First-principles data

* (10-10) surface of β-phase Si3N4, originally clean, then O-substituted (2 N replaced by 3 O, 3.0 per nm²), recoil ejection of Si from the surface, kick along the outward normal to Si, 1 Si-N and 3 Si-O bonds to the surface, 1.04 Å below the highest atom, 1.32 nm² cell at 0 K, one trajectory at 22.08 eV recoil: r²SCAN molecular dynamics normal translational energy En of Si at time 4.48 fs 18.75 eV, normal translational energy En of Si at time 9.55 fs 14.26 eV, normal translational energy En of Si at time 14.19 fs 12.62 eV, normal translational energy En of Si at time 20.14 fs 10.81 eV, normal translational energy En of Si at time 26.73 fs 7.99 eV, normal translational energy En of Si at time 33.18 fs 5.53 eV